{"compound": "Ga-Zn-O in the amorphous phase (Ga:Zn at. ratio 1:1)", "system": "O atom (bonded to 1 Ga and 2 Zn; 3.73 Å from the defect) at interstitial H (charge -1; as a hydroxyl; nearest metals Zn at 2.4 Å, Ga at 2.5 Å, Ga at 2.6 Å, Zn at 2.6 Å and Ga at 2.9 Å)", "method": "r²SCAN", "remark": "not checked against measurements; a learned potential made the glass; metals trap two of the electrons; without the cell's charged background, about 0.2 eV higher per unit of positive charge; with the core hole its sign may differ", "initial-state O 1s binding-energy shift (relative to its element's mean in the defect-free film) [eV]": -0.31, "initial-state O 1s binding-energy shift (relative to the same atom without the defect) [eV]": 0.06}
{"compound": "amorphous InGaZnO4 of low density (5.24 g/cm³)", "system": "O atom (bonded to 2 In and 1 Ga; 2.93 Å from the defect) at an O vacancy with one H 2.1 Å away (charge -1; as H on metal; the missing O was bonded to 2 Ga and 1 Zn; the metals nearest to the vacant site are Ga at 1.4 Å, Ga at 1.4 Å, Zn at 1.9 Å, Ga at 3.8 Å and In at 3.8 Å)", "method": "r²SCAN", "remark": "not checked against measurements; a learned potential made the glass; metals trap two of the electrons, and in HSE06 such forms are almost never as stable as charge +1; without the cell's charged background, about 0.2 eV higher per unit of positive charge; with the core hole its sign may differ", "initial-state O 1s binding-energy shift (relative to its element's mean in the defect-free film) [eV]": -0.30, "initial-state O 1s binding-energy shift (relative to the same atom without the defect) [eV]": -0.12}